Computed values

## Al1 Ga1 O3 (space group Cm)
DFT-PBE results
lattice constant a: 12.17 Å
lattice constant b: 3.008 Å
lattice constant c: 5.789 Å
density: 4.671 g/cm³
mean distance to the nearest neighbour: 1.842 Å
β of the conventional cell: 103.9 °

## ordered SnS$_{0.5}$Se$_{0.5}$ (space group R-3m), substitutional Sb on the Se site, substitution level 1/7
DFT-r2SCAN results
remark: doubtful: it includes the strain energy of another functional's geometry
substitution energy: 0.89 eV

## ordered Cd$_{0.25}$Zn$_{0.75}$O (space group P3m1), neutral Zn antisite on the Cd site (site 2 of 2), pure-element reservoirs, 48-atom supercell
DFT-PBE results
formation energy: -1.10 eV

## ordered Si$_{2.5}$Ge$_{0.5}$C$_2$ (space group Cm), neutral C monovacancy (site 4 of 4), pure-element reservoirs, 30-atom supercell
PET-MAD-S 1.6 (machine-learned potential) results
formation energy: 2.19 eV